Simulation summary

Formula & Symmetry & System & Theory & Remark & Result \\
\hline
substitutional nitrogen defect (N_O) near the interface of bixbyite In$_{2}$O$_{3}$(001) capped with amorphous Al$_{2}$O$_{3}$ & - & 2.5 Å into the bixbyite In2O3 from interface 1 & HISS & one site in one model; a metastable level in HSE06; includes a wider rearrangement of the stack; the same calculation in HSE06 missed its lab check & transition level above valence band of bixbyite In2O3 (+3/+2) 2.78 eV; transition level above valence band of bixbyite In2O3 (+2/+1) 2.36 eV \\
Hf$_{0.5}$Zr$_{0.5}$O$_{2}$:Be (Pca2₁, 3.12% cation-site substitution, 1.56% of O sites vacant for charge balance) & - & (111) film at +2% biaxial strain, one quasi-random Zr16Hf15BeO63 cell, uniform polarization reversal with oxygen crossing the cation planes, through Pbcm & HSE06 on r2SCAN+rVV10 geometries & not checked against measurements & switching barrier 184.7 meV per formula unit \\
Mn at the Σ5 (001) twist grain boundary in bcc Mo & - & 1.01 solute atoms per nm² & DFT (PBEsol) & the same calculation in r2SCAN missed its lab check & segregation energy from its most stable site in bulk Mo (negative if bound) (most stable site) -0.74 eV \\
Σ5 (210)[001] symmetric tilt grain boundary in L12 Al3Sc & - & pulled along its normal at 0 K with the lateral lattice held, 56-site bicrystal 4.1 Å across at its narrowest with boundaries 13 Å apart, 450 eV cutoff, strain counted from the clean bicrystal's length & r2SCAN meta-GGA & - & distance between the Al-Al neighbours that the load stretches most (at 0% strain) 2.60 Å; radius of the largest void, to the nearest nucleus (at 0% strain) 2.3 Å \\
AlN(0001), with three F for every four top Al atoms & - & Cl atom (bonded to Ti; one of 2 alike) of intact adsorbed TiCl4, coverage 1.00 per nm² & r2SCAN+rVV10 & the slab has an unscreened polarization field; a bond of the surface opens & bond length Cl-Ti 2.16 Å; height above the adsorbate-free surface's top heavy atom 2.6 Å \\
hydroxylated anatase TiO$_{2}$ (001) facet with 4.7 singly coordinated OH groups per nm² & - & Zr atom (in Cl3Zr; bonded to 3 Cl, and to 2 O of the surface) of the adsorbed product of the step O-H* + ZrCl4 → O-ZrCl3* + HCl, coverage 0.78 per nm² & r2SCAN ΔSCF on r2SCAN+rVV10 geometries & not checked against measurements; the real surface's full reconstruction is left out; the product may have lower forms; less sure for a transition metal in a compound & core-level Zr 3d5/2 binding-energy shift (relative to Zr bonded to 4 Cl in gaseous ZrCl4) -1.69 eV; initial-state part of the Zr 3d5/2 shift (relative to Zr bonded to 4 Cl in gaseous ZrCl4) -0.57 eV; final-state (screening) part of the Zr 3d5/2 shift (relative to Zr bonded to 4 Cl in gaseous ZrCl4) -1.12 eV \\
rhombohedral LaAlO3 & R-3c & Sr on La's site, net spin 1 μB at charge 0 and 0 μB at charge -1 & HSE06 hybrid DFT & - & mass-weighted displacement ΔQ between the charge states (0/-1) 2.43 amu^½ Å; largest displacement of an atom between the charge states (0/-1) 0.12 Å \\
zinc-blende InP & - & Pd incorporated on the In sublattice, net spin 3 μB at charge 0 and 2 μB at charge -1 & DD-r2SCAN & the spin is unsure; such values missed their lab check & relaxation energy (charge 0, from the geometry of charge -1) 0.16 eV; Huang Rhys factor (charge 0, from the geometry of charge -1) 11; effective phonon energy (charge 0, along the 0/-1 configuration coordinate) 12 meV; relaxation energy (charge -1, from the geometry of charge 0) 0.17 eV; Huang Rhys factor (charge -1, from the geometry of charge 0) 12; effective phonon energy (charge -1, along the 0/-1 configuration coordinate) 13 meV \\
reaction Al(CH3CH(CH2)CH3)(EtCp)* → Al(EtCp)* + CH3CH(CH2)CH3* on Al-terminated NiAl(100) & - & - & optB88-vdW//rev-vdW-DF2 & this method puts whole depositions too far uphill; an adsorbate's ring lies on the surface, and has nearly left its metal & reaction energy (each species adsorbed separately) -0.31 eV \\
pristine (111) facet of Ni & - & ordered monolayer of the alcohol C8H18O (R-OH → RO* + ½ H2, R = octyl), 3.85 molecules per nm², 1 per cell & BEEF-vdW on rev-vdW-DF2 geometries & not checked against measurements; uncertain by about 0.2 μB & change in the ferromagnetic slab's spin moment on coating 0.1 μB per molecule \\
tetragonal (P42/nmc) HfO2 with Ba on 6.25% of the cation sites and Ta on 12.5% of the cation sites & - & stress-free, one quasi-random Hf26Ta4Ba2O64 cell & r2SCAN+rVV10 & the tetragonal cell is distorted, and is tetragonal only on average & effective coordination number of Ta 5.9; mean bond length of Ta 2.007 Å; effective coordination number of Hf 6.4; mean bond length of Hf 2.127 Å; effective coordination number of Ba 7.9; mean bond length of Ba 2.568 Å \\
Al3Ir & P63/mmc & free-standing 0.77 nm thick (0001) film, 6 atomic layers, both faces Al-terminated and cut 1.32 Å above the next Al/Ir layer, 300 K, current along [11-20], by projection on atomic spheres & r2SCAN meta-GGA & magnetic here, unlike the bulk, perhaps spuriously; another spin state competes & share of the ballistic conductance (layer 1 from the top, Al) 8.7 %; share of the ballistic conductance (layer 2 from the top, Al/Ir) 37.5 %; share of the ballistic conductance (layer 3 from the top, Al) 3.7 % \\
AlH(CH3)2 adsorbed on Al-terminated Al3Ti(110) precovered with 17.1 Al per nm² & - & 1.4 nm² cell & rev-vdW-DF2 & - & shortest bond from adsorbate Al to surface Al 2.69 Å; shortest bond from adsorbate H to surface Al 1.74 Å; Al-C bond length within the adsorbate 1.97 Å; Al-H bond length within the adsorbate 1.75 Å \\
baddeleyite (ZrO$_{2}$) & - & Pt incorporated on the Zr sublattice, charge +1, spin 1/2, about C1 symmetry, nucleus: O with 3 Zr at 2.05 to 2.19 Å, 2.79 Å from the atom with the most spin & HSE06 hybrid DFT & - & principal ¹⁷O hyperfine value (smallest in size) -0.02 MHz; principal ¹⁷O hyperfine value (middle in size) -0.23 MHz; principal ¹⁷O hyperfine value (largest in size) -14.8 MHz; core-polarization part of the isotropic ¹⁷O hyperfine coupling 4.00 MHz \\
short-circuited Nb(001)/Hf$_{0.5}$Zr$_{0.5}$O$_{2}$(001)/Nb(001) capacitor with the film in the ferroelectric Pca2_1 phase & - & 8 cation planes thick, ordered alloy, bcc Nb strained to fit the film, abrupt single-domain model, polarization counted from cubic fluorite & PBEsol with a finer k-mesh on r2SCAN+rVV10 geometries & the same calculation in HSE06 missed its lab check & electron barrier (interface that the polarization points away from) 1.16 eV; electron barrier (interface that the polarization points toward) 0.89 eV; hole barrier (interface that the polarization points away from) 2.88 eV; hole barrier (interface that the polarization points toward) 3.15 eV \\
Al(CH$_{3}$)$_{2}$Cl(ads) → Al(CH$_{3}$)Cl(ads) + CH$_{3}$(ads) on Al$_{3}$Ta(110) (Al termination, Ta precoverage 17.9 nm⁻²) & - & 1.4 nm² cell & harmonic transition-state theory on optB88-vdW//rev-vdW-DF2 & the same calculation in rev-vdW-DF2 missed its lab check on clean surfaces' barriers; a bond is so stretched that an adsorbate may be little more than its pieces; an adsorbed state may be short-lived; it may split as it lands; no saddle, as the path falls straight to the products; may be too fast, as any rise to the separated fragments isn't counted; further bonds break past the saddle & log10 of the forward rate constant in s⁻¹ (200 °C) 12.2; log10 of the forward rate constant in s⁻¹ (300 °C) 12.3; log10 of the forward rate constant in s⁻¹ (400 °C) 12.3 \\
amorphous GaZnO_x (Ga/Zn = 1/2) & - & Ga atom (bonded to 5 O; 2.94 Å from the defect) at interstitial H (charge -1; as a hydroxyl; nearest metals Zn at 2.4 Å, Zn at 2.4 Å, Zn at 2.4 Å, Zn at 2.7 Å and Ga at 2.9 Å) & r2SCAN meta-GGA & such values missed their lab check; a learned potential made the glass; it may ionize in a larger cell; metals trap two of the electrons, and in HSE06 such forms are almost never as stable as charge +1; includes a lasting rearrangement of the glass & quadrupole coupling C_Q of ⁷¹Ga -19.4 MHz; field-gradient asymmetry η 0.29 \\
amorphous oxide with a metal composition of In:Ga:Zn = 1:1:4 & - & O atom (bonded to 1 In, 2 Ga and 1 Zn; 3.77 Å from the defect) at an O vacancy (charge +2; the missing O was bonded to 4 Zn; nearest metals Zn at 1.9 Å, Zn at 2.0 Å, Zn at 2.2 Å, Zn at 2.5 Å and Zn at 3.4 Å) & r2SCAN meta-GGA & not checked against measurements; a learned potential made the glass; includes a lasting rearrangement of the glass; without the cell's charged background, about 0.2 eV higher per unit of positive charge; with the core hole its sign may differ & initial-state O 1s binding-energy shift (relative to its element's mean in the defect-free film) 0.07 eV; initial-state O 1s binding-energy shift (relative to the same atom without the defect) 0.21 eV \\
Ca$_{2}$Pt$_{2}$Cd & Immm, #71 & averaged over orientations, single crystal with fully diffuse surfaces & r2SCAN + a Boltzmann size-effect model & not checked against measurements; its bulk resistivity comes from a calculation that missed its lab check & thin-film resistivity at 295 K (5 nm thick) 26.3 μΩ cm; thin-film resistivity at 295 K (10 nm thick) 19.0 μΩ cm; thin-film resistivity at 295 K (20 nm thick) 14.9 μΩ cm; thin-film resistivity at 295 K (50 nm thick) 12.5 μΩ cm \\
planar-constrained hexagonal h-GaN with 8.33% of the cations replaced by In & - & clamped to the wurtzite phase's (0001) plane at 0% biaxial strain, one quasi-random Ga44In4N48 cell & r2SCAN+rVV10 & not checked against measurements & lattice constant a 3.207 Å; lattice constant c 5.124 Å \\
amorphous In-Zn oxide (In:Zn = 5:1) & - & O atom (bonded to 4 In at 2.12 to 2.24 Å), defect-free, quenched sample 5 & HSE06 on r2SCAN geometries & such values missed their lab check; a learned potential made the glass & quadrupole coupling C_Q of ¹⁷O 2.52 MHz \\
amorphous In-Ga-Zn oxide (In:Ga:Zn = 1:2:1) & - & Ga atom (neighbours O at 1.89, 1.90, 1.93 and 2.25 Å; H at 1.62 Å; nearest metal Zn at 2.91 Å; 1.62 Å from the defect) at an O vacancy holding two H (charge 0; as two H on metals; the missing O was bonded to 2 Ga and 1 Zn; nearest metals Ga at 1.7 Å, Zn at 2.6 Å, Ga at 2.6 Å, Ga at 3.1 Å and Ga at 3.1 Å) & r2SCAN meta-GGA & not checked against measurements; a learned potential made the glass; includes a lasting rearrangement of the glass; with the core hole its sign may differ & initial-state Ga 1s binding-energy shift (relative to its element's mean in the defect-free film) 0.09 eV; initial-state Ga 1s binding-energy shift (relative to the same atom without the defect) 0.01 eV \\
GaAs & F-43m & Si on As's site at the Ga core of the Lomer edge dislocation, Burgers vector 1/2⟨110⟩, line along ⟨110⟩, glide plane (001), core structure: 5/7 ring, one defect per 16.0 Å of line & HSE06 on r2SCAN geometries & the same calculation in r2SCAN missed its lab check in Si; may be much too strong, as the cell's other dislocations add to the shear; includes the potential of a charged line, which depends on the cell; the crystal between the cell's cores is strongly sheared & binding energy to the dislocation (positive if they attract, Fermi level 0.28 eV above the valence band) 0.32 eV; binding energy to the dislocation (positive if they attract, Fermi level 0.69 eV above the valence band) 0.14 eV \\
hydroxylated rutile SnO$_{2}$(110) slab, 4.7 terminal OH and 4.7 μ-OH per nm² & - & surface Sn atom (bonded to 5 O, and to O of the adsorbate; 1.9 Å below the adsorbate-free surface's top heavy atom) beside the adsorbed product of the step OH* + AcOH → OAc* + H2O, coverage 0.78 per nm² & r2SCAN+rVV10 & the product may have lower forms & shortest bond length Sn-O 2.05 Å; longest bond length Sn-O 2.08 Å; bond length Sn-O (to the adsorbate) 2.06 Å \\